Computed values

Within r2SCAN+rVV10//rev-vdW-DF2, SiBr₂(CH₃)₂* on Mo(110) (remark: the same calculation in rev-vdW-DF2 missed its lab check on binding energies) is found to have an adsorption free energy in the harmonic approximation at 200 °C and 10 Pa of 0.20 eV, an adsorption free energy in the harmonic approximation at 300 °C and 10 Pa of 0.45 eV and an adsorption free energy in the harmonic approximation at 400 °C and 10 Pa of 0.70 eV.

Within RPBE//rev-vdW-DF2, AlH₃* on Ir(111) (remark: the same calculation in rev-vdW-DF2 missed its lab check on binding energies; a bond is so stretched that an adsorbate may be little more than its pieces) is found to have an adsorption free energy in the harmonic approximation at 200 °C and 10 Pa of -2.39 eV, an adsorption free energy in the harmonic approximation at 300 °C and 10 Pa of -2.15 eV and an adsorption free energy in the harmonic approximation at 400 °C and 10 Pa of -1.91 eV.

a cyclopentadiene molecule adsorbed on the (111) face of nickel was studied in r2SCAN+rVV10//rev-vdW-DF2 (remark: the same calculation in rev-vdW-DF2 missed its lab check on binding energies), where its adsorption free energy in the harmonic approximation at 200 °C and 10 Pa equals -0.56 eV, its adsorption free energy in the harmonic approximation at 300 °C and 10 Pa equals -0.29 eV and its adsorption free energy in the harmonic approximation at 400 °C and 10 Pa equals -0.02 eV.

Within optB88-vdW//rev-vdW-DF2, AlCl on Al-terminated RuAl(100) (remark: the same calculation in rev-vdW-DF2 missed its lab check on binding energies) is found to have an adsorption free energy in the harmonic approximation at 200 °C and 10 Pa of -0.28 eV, an adsorption free energy in the harmonic approximation at 300 °C and 10 Pa of -0.05 eV and an adsorption free energy in the harmonic approximation at 400 °C and 10 Pa of 0.18 eV.

Within RPBE//rev-vdW-DF2, CO* on W(110) (remark: the same calculation in rev-vdW-DF2 missed its lab check on binding energies) is found to have an adsorption free energy in the harmonic approximation at 200 °C and 10 Pa of -0.34 eV, an adsorption free energy in the harmonic approximation at 300 °C and 10 Pa of -0.10 eV and an adsorption free energy in the harmonic approximation at 400 °C and 10 Pa of 0.13 eV.

Within optB88-vdW//rev-vdW-DF2, C2H6 adsorbed on Co/Si-terminated CoSi(100) (remark: the same calculation in rev-vdW-DF2 missed its lab check on binding energies) is found to have an adsorption free energy in the harmonic approximation at 200 °C and 10 Pa of 0.62 eV, an adsorption free energy in the harmonic approximation at 300 °C and 10 Pa of 0.82 eV and an adsorption free energy in the harmonic approximation at 400 °C and 10 Pa of 1.02 eV.

SiCl2I2 adsorbed on Si-terminated ZrSi2(021) (axes c < a < b) was studied in r2SCAN+rVV10//rev-vdW-DF2 (remark: the same calculation in rev-vdW-DF2 missed its lab check on binding energies), where its adsorption free energy in the harmonic approximation at 200 °C and 10 Pa equals 0.63 eV, its adsorption free energy in the harmonic approximation at 300 °C and 10 Pa equals 0.87 eV and its adsorption free energy in the harmonic approximation at 400 °C and 10 Pa equals 1.12 eV.

Within optB88-vdW//rev-vdW-DF2, SiI₄ on δ-Ni₂Si(100), Ni-terminated, in the b < a < c axis setting (remark: the same calculation in rev-vdW-DF2 missed its lab check on binding energies; some starts fell apart, so it may be short-lived) is found to have an adsorption free energy in the harmonic approximation at 200 °C and 10 Pa of -0.70 eV, an adsorption free energy in the harmonic approximation at 300 °C and 10 Pa of -0.44 eV and an adsorption free energy in the harmonic approximation at 400 °C and 10 Pa of -0.17 eV.

Within rev-vdW-DF2, NbF₅ on Si-terminated NbSi₂(101̄2) (remark: this method missed its lab check on binding energies) is found to have an adsorption free energy in the harmonic approximation at 200 °C and 10 Pa of 0.64 eV, an adsorption free energy in the harmonic approximation at 300 °C and 10 Pa of 0.92 eV and an adsorption free energy in the harmonic approximation at 400 °C and 10 Pa of 1.18 eV.

Within RPBE//rev-vdW-DF2, adsorbed CH₃NH₂ on the Si-terminated (011) facet of PtSi (axes chosen so that b < a < c) (remark: the same calculation in rev-vdW-DF2 missed its lab check on binding energies) is found to have an adsorption free energy in the harmonic approximation at 200 °C and 10 Pa of 0.38 eV, an adsorption free energy in the harmonic approximation at 300 °C and 10 Pa of 0.63 eV and an adsorption free energy in the harmonic approximation at 400 °C and 10 Pa of 0.87 eV.

surface-bound C₂H₂ on silicon-terminated tetragonal MoSi₂(112) was studied in rev-vdW-DF2 (remark: this method missed its lab check on binding energies), where its adsorption free energy in the harmonic approximation at 200 °C and 10 Pa equals -1.02 eV, its adsorption free energy in the harmonic approximation at 300 °C and 10 Pa equals -0.76 eV and its adsorption free energy in the harmonic approximation at 400 °C and 10 Pa equals -0.49 eV.

CH₃NC(CH₃)NCH₂/NiSi(111) with mixed Ni/Si termination was studied in optB88-vdW//rev-vdW-DF2 (remark: the same calculation in rev-vdW-DF2 missed its lab check on binding energies), where its adsorption free energy in the harmonic approximation at 200 °C and 10 Pa equals -1.69 eV, its adsorption free energy in the harmonic approximation at 300 °C and 10 Pa equals -1.37 eV and its adsorption free energy in the harmonic approximation at 400 °C and 10 Pa equals -1.05 eV.

Within RPBE//rev-vdW-DF2, Al(MeCp)I2 adsorbed on Al/Sc-terminated Al3Sc(111) (remark: the same calculation in rev-vdW-DF2 missed its lab check on binding energies) is found to have an adsorption free energy in the harmonic approximation at 200 °C and 10 Pa of 0.54 eV, an adsorption free energy in the harmonic approximation at 300 °C and 10 Pa of 0.82 eV and an adsorption free energy in the harmonic approximation at 400 °C and 10 Pa of 1.09 eV.

Al(CH3CH(CH2)CH3)2F adsorbed on Al-terminated γ-TiAl(110) was studied in r2SCAN+rVV10//rev-vdW-DF2 (remark: the same calculation in rev-vdW-DF2 missed its lab check on binding energies; the slab's lower magnetic state isn't used), where its adsorption free energy in the harmonic approximation at 200 °C and 10 Pa equals -0.45 eV, its adsorption free energy in the harmonic approximation at 300 °C and 10 Pa equals -0.15 eV and its adsorption free energy in the harmonic approximation at 400 °C and 10 Pa equals 0.15 eV.

Within optB88-vdW//rev-vdW-DF2, MoCl5 adsorbed on Si-terminated Mo3Si(110) (remark: the same calculation in rev-vdW-DF2 missed its lab check on binding energies) is found to have an adsorption free energy in the harmonic approximation at 200 °C and 10 Pa of -2.17 eV, an adsorption free energy in the harmonic approximation at 300 °C and 10 Pa of -1.87 eV and an adsorption free energy in the harmonic approximation at 400 °C and 10 Pa of -1.58 eV.

the AlH₂(CF3COCHCOCF3) adsorbate on the (111) facet of Rh (hfac: hexafluoroacetylacetonate) was studied in optB88-vdW//rev-vdW-DF2 (remark: the same calculation in rev-vdW-DF2 missed its lab check on binding energies; some starts fell apart, so it may be short-lived), where its adsorption free energy in the harmonic approximation at 200 °C and 10 Pa equals -1.49 eV, its adsorption free energy in the harmonic approximation at 300 °C and 10 Pa equals -1.17 eV and its adsorption free energy in the harmonic approximation at 400 °C and 10 Pa equals -0.86 eV.

Within r2SCAN+rVV10//rev-vdW-DF2, CH₃NH₂/CoSi₂(110) with mixed Co/Si termination (remark: the same calculation in rev-vdW-DF2 missed its lab check on binding energies) is found to have an adsorption free energy in the harmonic approximation at 200 °C and 10 Pa of -0.05 eV, an adsorption free energy in the harmonic approximation at 300 °C and 10 Pa of 0.19 eV and an adsorption free energy in the harmonic approximation at 400 °C and 10 Pa of 0.44 eV.

Within RPBE//rev-vdW-DF2, TiF₃ on Al-terminated Al₃Ti(110) (remark: the same calculation in rev-vdW-DF2 missed its lab check on binding energies) is found to have an adsorption free energy in the harmonic approximation at 200 °C and 10 Pa of -0.15 eV, an adsorption free energy in the harmonic approximation at 300 °C and 10 Pa of 0.13 eV and an adsorption free energy in the harmonic approximation at 400 °C and 10 Pa of 0.41 eV.

Al(N(CH3)2)F2 adsorbed on Al/Rh-terminated RhAl(110) was studied in r2SCAN+rVV10//rev-vdW-DF2 (remark: the same calculation in rev-vdW-DF2 missed its lab check on binding energies), where its adsorption free energy in the harmonic approximation at 200 °C and 10 Pa equals -1.28 eV, its adsorption free energy in the harmonic approximation at 300 °C and 10 Pa equals -0.99 eV and its adsorption free energy in the harmonic approximation at 400 °C and 10 Pa equals -0.70 eV.

Within RPBE//rev-vdW-DF2, C₂H₄/Ti₅Si₃(0001) with mixed Si/Ti termination (remark: the same calculation in rev-vdW-DF2 missed its lab check on binding energies; its magnetic state may differ from rev-vdW-DF2's; the program warned about an electronic state) is found to have an adsorption free energy in the harmonic approximation at 200 °C and 10 Pa of 0.15 eV, an adsorption free energy in the harmonic approximation at 300 °C and 10 Pa of 0.41 eV and an adsorption free energy in the harmonic approximation at 400 °C and 10 Pa of 0.66 eV.

Within RPBE//rev-vdW-DF2, Al(N(CH₃)₂)3 adsorbed on a (110)-oriented, aluminum-terminated Al₃Ta substrate (remark: the same calculation in rev-vdW-DF2 missed its lab check on binding energies) is found to have an adsorption free energy in the harmonic approximation at 200 °C and 10 Pa of 0.42 eV, an adsorption free energy in the harmonic approximation at 300 °C and 10 Pa of 0.74 eV and an adsorption free energy in the harmonic approximation at 400 °C and 10 Pa of 1.05 eV.

cyclo[CH2CH2CH2CH2CHCH] adsorbed on N/Ti-terminated TiN(100) was studied in rev-vdW-DF2 (remark: this method missed its lab check on binding energies), where its adsorption free energy in the harmonic approximation at 200 °C and 10 Pa equals 0.56 eV, its adsorption free energy in the harmonic approximation at 300 °C and 10 Pa equals 0.80 eV and its adsorption free energy in the harmonic approximation at 400 °C and 10 Pa equals 1.04 eV.

RhH(PF₃)₄ adsorbed on RhSi(011) (MnP type, b < a < c setting) with Si termination was studied in rev-vdW-DF2 (remark: this method missed its lab check on binding energies), where its adsorption free energy in the harmonic approximation at 200 °C and 10 Pa equals 0.72 eV, its adsorption free energy in the harmonic approximation at 300 °C and 10 Pa equals 0.99 eV and its adsorption free energy in the harmonic approximation at 400 °C and 10 Pa equals 1.26 eV.

SiClI3 adsorbed on Si-terminated Mo5Si3(110) was studied in r2SCAN+rVV10//rev-vdW-DF2 (remark: the same calculation in rev-vdW-DF2 missed its lab check on binding energies; some starts fell apart, so it may be short-lived), where its adsorption free energy in the harmonic approximation at 200 °C and 10 Pa equals -1.05 eV, its adsorption free energy in the harmonic approximation at 300 °C and 10 Pa equals -0.78 eV and its adsorption free energy in the harmonic approximation at 400 °C and 10 Pa equals -0.50 eV.